Compound, Space group, Functional, Theoretical band gap [eV]
ScRh4, I4/m, LDA, 0.0